Calculated properties

Formula, Symmetry, System, Functional, "Formation energy of a 5 nm particle, from slabs that a learned potential relaxed and DFT didn't [eV per atom]"
Na3CaPt6B2, P6/mmm, face: (0 0 1), "r2SCAN, with faces that a learned potential relaxed and DFT didn't", -0.387
Ce6RuTe2, P-62m, -, "r2SCAN+rVV10, with faces that a learned potential relaxed and DFT didn't", -0.579
LiLa2I3, I4/mmm, face: (0 0 1), "r2SCAN+rVV10, with faces that a learned potential relaxed and DFT didn't", -1.146
Hf7Se12S2, P-3, -, "r2SCAN+rVV10, with faces that a learned potential relaxed and DFT didn't", -1.440
BaHf2SnSe2S4, Pmn21, -, "r2SCAN+rVV10, with faces that a learned potential relaxed and DFT didn't", -1.533
Pr2O2Te, I4/mmm, -, "r2SCAN, with faces that a learned potential relaxed and DFT didn't", -2.967
BaO, P63/mmc, -, "r2SCAN+rVV10, with faces that a learned potential relaxed and DFT didn't", -2.651
MgIr, P63/mmc, face: (0 0 1), "r2SCAN, with faces that a learned potential relaxed and DFT didn't", -0.033
Li2PdCu, Fm-3m, face: (1 0 0), "r2SCAN, with faces that a learned potential relaxed and DFT didn't", -0.087
AgAl3P2Te2, P-4m2, face: (0 0 1), "r2SCAN+rVV10, with faces that a learned potential relaxed and DFT didn't", -0.366
Na3V(SO4)3, R-3, -, "r2SCAN, with faces that a learned potential relaxed and DFT didn't", -1.861
In2(TeO3)3, P63/m, -, "PBEsol, with faces that a learned potential relaxed and DFT didn't", -1.159
Sr9B8O7N12, Pm, -, "r2SCAN+rVV10, with faces that a learned potential relaxed and DFT didn't", -1.702
Ta19Nb4Pb2, P4/mmm, -, "r2SCAN, with faces that a learned potential relaxed and DFT didn't", 0.267
Na2Ho3Ir4Sn4Si6, P4/mbm, face: (0 0 1), "PBEsol, with faces that a learned potential relaxed and DFT didn't", -0.333
Li4DyAl8, I4/mmm, face: (0 0 1), "r2SCAN, with faces that a learned potential relaxed and DFT didn't", -0.071